Simulation summary

Hf(NMe2)4 adsorbed on bare Si0.5Ge0.5(100), with buckled dimers (p(2×2)) (molecularly adsorbed at 0.82 per nm²) was studied in r²SCAN+rVV10 (remark: one random arrangement of the alloy; a bond of the surface opens), where its shortest bond from adsorbate Hf to surface Ge equals 2.98 Å, its shortest bond from adsorbate N to surface Si equals 1.85 Å, its largest change in Hf-N bond length on adsorption equals 0.327 Å, its largest change in C-N bond length on adsorption equals 0.037 Å and its largest change in C-H bond length on adsorption equals -0.012 Å.